Computed values

Crystal & Space group & Theory & Mean distance from the Ni site to its 12 nearest neighbours [Å] \\
\hline
monoclinic Au2NiPt & P2/m, #10 & DFT (PBEsol) & 2.756 \\
Ag2NiSn & Pm & DFT (PBEsol) & 2.826 \\